Calculated properties

crystal; space group; case; method; total magnetic moment of the cell with one extra Ag atom relative to the pristine cell [Bohr magnetons]
Hf2B3; Cmcm, No. 63; point defect Ag_i; r2SCAN meta-GGA; 0.00
Sc4In2O9; P-3c1; interstitial Ag; r2SCAN meta-GGA; 0.00